DFT results

PBEsol + Landauer transport predicts that the Si-terminated fluorite CoSi$_2$(111)/O/Si-terminated fluorite CoSi$_2$(111) junction with 3.3 O atoms/nm² (listed from the bottom up, close-packed rows parallel, the two leads aligned) (remark: the same calculation in r2SCAN missed its lab check on sharp joins of pure metals; an idealized interface; may not be converged; a lower structure may exist) has an area-specific resistance of 1.56 fΩ m², a mean electron reflection probability of 56.7 % and a G/A (Landauer) of 0.3624 ×10¹⁵ S/m². r2SCAN+rVV10 gives a free-standing (112) film of 8 cation layers cut from tetragonal (P42/nmc) ZrO2 (indexed on a 3.6 × 3.6 × 5.2 Å cell, with 2 × (O replaced by 2 F) on each face per 37 Å² cell) (remark: not checked against measurements) an avg. bond length (cation layer no. 1 from the surface, top/bottom avg.) of 2.029 Å, an avg. bond length (cation layer no. 2 from the surface, top/bottom avg.) of 2.151 Å, an avg. bond length (cation layer no. 3 from the surface, top/bottom avg.) of 2.133 Å and an avg. bond length (cation layer no. 4 from the surface, top/bottom avg.) of 2.143 Å. r2SCAN on HSE06 geometries predicts that the (Si$_{C}$ + V$_{C}$) complex in 4H-SiC in P6$_3$mc (4H polytype, charge +1, spin 1/2, on the quasi-cubic site of C and the quasi-cubic site of C, about C1 symmetry, nucleus: Si with 3 C at 1.87 to 1.92 Å and 1 Si at 2.56 Å, 3.3 Å from the atom with the most spin) has an atomic spin population (Voronoi partitioning) of 0.057 electrons. CCSD(T)//ωB97X-D3(BJ) predicts that the removal of NH$_2$ from gaseous ZnCl(NH$_2$) to leave ZnCl (remark: not checked against measurements) has a bond dissociation energy at 0 K of 3.63 eV.